MgLa2N2 in I4/mmm, Fe substituting for Mg, 1 in 5 by r2SCAN -> substitution energy 0.20 eV
CuAs2Se in #156, 2D form, 2 layers by MGGAC -> computed band gap 0.00 eV
SrMg2Pt in #63 by HSE06 -> computed band gap 0.00 eV
ZnCd3Hg6S2Te8 in #8 by r2SCAN -> density 6.845 g/cm³, mean distance to the nearest neighbour 2.709 Å, lattice constant a 36.93 Å, lattice constant b 4.523 Å, lattice constant c 7.836 Å, β of the conventional cell 94.07 °
Rb2CaZn2Se4 in C2/m by PBEsol -> elastic Debye temperature 214.4 K
aluminum(III) oxide in #60, In incorporated on the Al sublattice, 1 in 16 by HSE06 -> lattice constant a 7.078 Å, lattice constant b 4.834 Å, lattice constant c 4.981 Å, mean distance from the doped site to its 6 nearest neighbours 2.121 Å, change in volume per atom 2.998 %
Sc2TeSe in #187, neutral C interstitial defect, 48-atom cell by r2SCAN -> largest shift of a host atom 0.616 Å
BaMg3(110) surface in #225, 5.5 Å film by r2SCAN -> surface energy 0.44 J/m2
sodium metaniobate (phase Q), neutral vacant O site (site 1 of 4), 40-atom cell by PBEsol (remark: doubtful) -> net spin moment of the cell 0.222 μB, largest spin moment on one atom 0.009 μB
Ga2SeS in P2/m by r2SCAN+D3(BJ) -> hole mass (harmonic mean over directions) 0.378 m_e
Ta2Ru in I4/mmm, (001) surface, 9.7 Å film by HISS+SOC (remark: doubtful: it includes the strain energy of another functional's geometry) -> surface energy 4.43 J/m2
Y2CoAl in P4/mmm by PBEsol -> formation energy -0.27 eV/atom